Calculated properties

[BLYP] ordered Cd0.5Zn0.5O (Cm) (remark: doubtful: it includes the strain energy of another functional's geometry): formation enthalpy = -1.50 eV per atom
[SevenNet-l3i5 (machine-learned potential)] Au3PdCu4Sn4 (Amm2): formation enthalpy = -0.15 eV per atom